We ran DFT (PBEsol) on V_Hf^{0} (site 1 of 2) in a sheet of hafnium platinum sulfide Hf3PtS8 (36 atoms/cell) and found that its electron affinity (EA) is 4.92 eV.
When tetragonal intermetallic Hf5In (space group P4/mmm) is calculated with DFT (PBEsol), the D(E) averaged from about 0.4 eV below to about 0.4 eV above EF is 1.062 states/eV per atom.
When Hf_Ta (next to 8 Ta) in monoclinic intermetallic Ta7Mo (space group C2/m) (1/28 substitution) is calculated with DFT (PBEsol), the unit-cell parameter a is 6.556 Å, the lattice constant b is 13.11 Å, the unit-cell parameter c is 3.247 Å, the avg. dopant–NN distance (8 neighbors) is 2.877 Å and the relative variation of the volume per atom is 0.537 %.
We ran DFT (r2SCAN) on a (110)-oriented surface of tetragonal intermetallic TaCu2Al (space group P4mm) (4.0 Å slab) and found that its mean NN distance is 2.503 Å, its film thickness (nucleus to nucleus) is 2.360 Å and its minimum interatomic distance is 2.456 Å.
We ran DFT (r2SCAN) on A-type Lu2O3 (space group P-3m1) and found that its G_VRH is 49.45 GPa, its Hill Young's modulus EH is 135.0 GPa, its c11 is 280.6 GPa, its c12 is 160.4 GPa, its c13 is 112.0 GPa and its c33 is 204.1 GPa. Measurements on Lu2O3 (Ia-3) find a Young's modulus of 178 GPa (ceramic). Measurements on Lu2O3 (Mn2O3 type, Ia-3) find a shear modulus of 69.31 GPa (polycrystal, 293 K, 96% dense, resonance).
When Hf_Ti in titanium(IV) oxide-II (space group Pbcn) (1/16 substitution) is calculated with DFT (r2SCAN), the unit-cell parameter a is 4.571 Å, the lattice constant b is 5.530 Å, the unit-cell parameter c is 4.913 Å, the avg. dopant–NN distance (6 neighbors) is 2.069 Å and the relative variation of the volume per atom is 1.258 %.
We ran mTASK on a (100)-oriented surface of tetragonal Y2Sc2CSn2 (space group I4/mmm) (11.2 Å slab) and found that its vacuum work function is 2.75 eV.
We ran DFT (PBEsol) on the (100) surface of Ti3Co (space group Imm2) (8.6 Å film) and found that its surface energy is 2.29 J m-2.
We ran PBEsol+D3(BJ) on Sr2MgS3 (space group P-3m1) and found that its computed energy band gap is 2.36 eV.
We ran MEAM (force field) on Co2Cu5 (space group R-3m) and found that its volume per atom is 11.6 Å³/atom.
When a neutral Al-on-Pt antisite (site 2 of 3) in Sr2Pt4CuAl3 (space group P-4m2) (30-atom cell, from the pure elements) is calculated with DFT (PBEsol), the energy of formation is 1.58 eV.
We ran hybrid DFT (HSE06) on vanadium replacing Mo in monoclinic yttrium molybdenum nitride YMoN3 (space group C2/c) (1/8 substitution) and found that its unit-cell parameter a is 10.90 Å, its lattice constant b is 9.455 Å, its unit-cell parameter c is 6.198 Å, its avg. dopant–NN distance (4 neighbors) is 1.787 Å and its relative variation of the volume per atom is -0.899 %.
When Nb_V (next to 4 Al, 1 Mn and 9 V) in tetragonal intermetallic V4MnAl (space group P4/mmm) (1/16 substitution) is calculated with r2SCAN+SOC, the D(E) averaged from about 0.4 eV below to about 0.4 eV above EF is 1.002 states/eV per atom.
When a two-dimensional crystal of monoclinic Hf5S8Se2 (space group C2/m) (1-layer-thick film) is calculated with r2SCAN+D3(BJ), the mean NN distance is 2.555 Å, the separation of the outermost nuclei along the surface normal is 3.374 Å, the unit-cell parameter a is 3.668 Å and the lattice constant b is 31.66 Å.
When Ti_Sn in tetragonal lanthanum tin selenide La4SnSe3 (space group I4/mmm) (1/4 substitution) is calculated with hybrid DFT (HSE06), the total spin moment per cell is 2.616 Bohr magnetons and the largest atomic spin magnetic moment is 1.953 Bohr magnetons.
We ran DFT (PBEsol) on CsHg2GaSe4 (space group I222) and found that its bulk modulus B0 is 17 GPa.